DFT results

[r²SCAN] Ba2MnHg2As2O2 (I4/mmm): magnetic moment = 0.0 μ_B/atom